Simulation summary

Q: What does rev-vdW-DF2//r2SCAN+rVV10 give for the reaction NH3(g) → N(surface) + 3/2 H2(g) on N-covered Rh(100) at a coverage of 7.0 N atoms/nm², starting from the clean surface (1.15 nm² slab cell) (remark: r2SCAN+rVV10 missed its lab check; r2SCAN+rVV10's magnetism here may be an artefact)?
A: The avg. reaction energy, zero to current coverage is 0.30 eV.